{"compound": "Ir4Cu(1 0 1) surface", "space_group": "#87", "system": "9.6 Å thick film", "method": "HSE06 hybrid DFT", "electronic density of states near the Fermi level (within about 0.2 eV) [states/eV per atom]": 0.564}
{"compound": "BaCd(1 1 0) surface", "space_group": "#221", "system": "8.8 Å thick film", "method": "DFT (PBEsol)", "electronic density of states near the Fermi level (within about 0.2 eV) [states/eV per atom]": 0.954}
{"compound": "TaNb5W2", "space_group": "#139", "method": "r2SCAN+SOC", "electronic density of states near the Fermi level (within about 0.2 eV) [states/eV per atom]": 1.062}
{"compound": "Ti4NiGaN2", "space_group": "#187", "method": "r2SCAN+rVV10", "electronic density of states near the Fermi level (within about 0.2 eV) [states/eV per atom]": 0.663}
{"compound": "LaRuZn", "system": "(10-10) slab, with a thickness of about 12 Å, orientation given in the ordered crystal's own axes", "method": "optB88-vdW", "electronic density of states near the Fermi level (within about 0.2 eV) [states/eV per atom]": 0.575}
{"compound": "Y2PtAl", "space_group": "P4/mmm", "system": "(110) surface, 7.5 Å film", "method": "r2SCAN+D3(BJ)+SOC", "electronic density of states near the Fermi level (within about 0.2 eV) [states/eV per atom]": 0.742}
{"compound": "TaPdZn2(1 1 0) surface", "space_group": "#123", "system": "4.1 Å thick film", "method": "MS-PBEl", "remark": "doubtful: the k-mesh, or the interpolation on it, may be too coarse", "electronic density of states near the Fermi level (within about 0.2 eV) [states/eV per atom]": 0.732}
{"compound": "La5NS4(1 0 0) surface", "space_group": "#139", "system": "8.1 Å thick film", "method": "WC", "remark": "doubtful", "electronic density of states near the Fermi level (within about 0.2 eV) [states/eV per atom]": 0.468}
{"compound": "WNi2(10-10) surface", "space_group": "#191", "system": "7.0 Å thick film", "method": "PBEsol+SOC", "electronic density of states near the Fermi level (within about 0.2 eV) [states/eV per atom]": 1.035}
{"compound": "Fe2Ga3(0001) surface", "space_group": "#164", "system": "19.5 Å thick film", "method": "r2SCAN meta-GGA", "electronic density of states near the Fermi level (within about 0.2 eV) [states/eV per atom]": 0.384, "spin polarization near the Fermi level [%]": -10.60, "highest spin moment of any atom [μ_B]": 2.749}
{"compound": "Fe2Pd3Ni", "system": "(100) slab, t_film ≈ 12 Å, surface ∥ parent {112}_tet, Mn replacing the outermost Fe", "method": "r2SCAN meta-GGA", "electronic density of states near the Fermi level (within about 0.2 eV) [states/eV per atom]": 0.602, "spin polarization near the Fermi level [%]": -57.63, "highest spin moment of any atom [μ_B]": 4.280}
{"compound": "HfCoSi2(0 0 1) surface", "space_group": "#63", "system": "7.8 Å thick film", "method": "HSE06 hybrid DFT", "electronic density of states near the Fermi level (within about 0.2 eV) [states/eV per atom]": 0.318}
{"compound": "MoPt2", "space_group": "#71", "method": "optB88-vdW", "electronic density of states near the Fermi level (within about 0.2 eV) [states/eV per atom]": 0.639, "average band velocity magnitude at EF [10⁵ m/s]": 5.155}
{"compound": "FeIr2Ni8(1 1 0) surface", "space_group": "#12", "system": "10.3 Å thick film", "method": "DFT (PBEsol)", "electronic density of states near the Fermi level (within about 0.2 eV) [states/eV per atom]": 1.486, "spin polarization near the Fermi level [%]": -26.27, "highest spin moment of any atom [μ_B]": 2.934}
{"compound": "Y3GeTe2", "space_group": "Immm", "method": "r2SCAN meta-GGA", "electronic density of states near the Fermi level (within about 0.2 eV) [states/eV per atom]": 0.320}
{"compound": "CaRuNiSi2(1 0 0) surface", "space_group": "#119", "system": "7.9 Å thick film", "method": "r2SCAN meta-GGA", "electronic density of states near the Fermi level (within about 0.2 eV) [states/eV per atom]": 0.457}
{"compound": "Sr3Au4Cu2", "space_group": "#12", "method": "optB88-vdW", "electronic density of states near the Fermi level (within about 0.2 eV) [states/eV per atom]": 0.377}
{"compound": "NbNi2Sn", "system": "(110) slab, ~11 Å thick, outermost Sn replaced by Ge", "method": "r2SCAN meta-GGA", "electronic density of states near the Fermi level (within about 0.2 eV) [states/eV per atom]": 0.584}
{"compound": "LaZnSi(1 0 0) surface", "space_group": "#119", "system": "6.3 Å thick film", "method": "r2SCAN+SOC", "electronic density of states near the Fermi level (within about 0.2 eV) [states/eV per atom]": 0.792}
{"compound": "V8AlGe2(0 0 1) surface", "space_group": "#12", "system": "5.6 Å thick film", "method": "HSE06 hybrid DFT", "electronic density of states near the Fermi level (within about 0.2 eV) [states/eV per atom]": 0.571}
{"compound": "Co2Pd(10-10) surface", "space_group": "#189", "system": "7.8 Å thick film", "method": "r2SCAN meta-GGA", "electronic density of states near the Fermi level (within about 0.2 eV) [states/eV per atom]": 0.706, "spin polarization near the Fermi level [%]": -67.88, "highest spin moment of any atom [μ_B]": 2.200}
{"compound": "MgZnGa(11-20) surface", "space_group": "#187", "system": "13.0 Å thick film", "method": "r2SCAN+D3(BJ)", "electronic density of states near the Fermi level (within about 0.2 eV) [states/eV per atom]": 0.361}
{"compound": "Y3MnAl3Si2(10-10) surface", "space_group": "#189", "system": "17.7 Å thick film", "method": "DFT-LDA", "remark": "not the ground state", "electronic density of states near the Fermi level (within about 0.2 eV) [states/eV per atom]": 0.670, "spin polarization near the Fermi level [%]": -48.85, "highest spin moment of any atom [μ_B]": 2.252}
{"compound": "Co2PtSi2(1 0 0) surface", "space_group": "#127", "system": "16.5 Å thick film", "method": "HSE06 hybrid DFT", "remark": "doubtful: a missing or small moment may come from starting with too little spin, or none", "electronic density of states near the Fermi level (within about 0.2 eV) [states/eV per atom]": 0.458}
{"compound": "CoCuSn4", "space_group": "#166", "method": "WC", "electronic density of states near the Fermi level (within about 0.2 eV) [states/eV per atom]": 0.437}
{"compound": "Ti2MoCu(1 1 0) surface", "space_group": "#225", "system": "6.5 Å thick film", "method": "HSE06 hybrid DFT", "electronic density of states near the Fermi level (within about 0.2 eV) [states/eV per atom]": 0.725}
{"compound": "NbIr3", "space_group": "P63/mmc", "method": "HSE06 hybrid DFT", "electronic density of states near the Fermi level (within about 0.2 eV) [states/eV per atom]": 0.280}
{"compound": "AgCu4Zn5(1 1 0) surface", "space_group": "#123", "system": "8.1 Å thick film", "method": "DFT (PBEsol)", "remark": "doubtful", "electronic density of states near the Fermi level (within about 0.2 eV) [states/eV per atom]": 0.267}
{"compound": "tungsten diboride (WB2)", "space_group": "#166", "method": "r2SCAN meta-GGA", "electronic density of states near the Fermi level (within about 0.2 eV) [states/eV per atom]": 0.287}
{"compound": "Sc4Ru2PdGa(11-20) surface", "space_group": "#166", "system": "11.4 Å thick film", "method": "r2SCAN meta-GGA", "electronic density of states near the Fermi level (within about 0.2 eV) [states/eV per atom]": 0.607}
{"compound": "Fe7Si(1 0 0) surface", "space_group": "#139", "system": "9.8 Å thick film", "method": "r2SCAN meta-GGA", "electronic density of states near the Fermi level (within about 0.2 eV) [states/eV per atom]": 0.636, "spin polarization near the Fermi level [%]": -40.88, "highest spin moment of any atom [μ_B]": 2.804}
{"compound": "Y2ZnSn", "space_group": "#11", "method": "DFT (PBEsol)", "electronic density of states near the Fermi level (within about 0.2 eV) [states/eV per atom]": 1.061}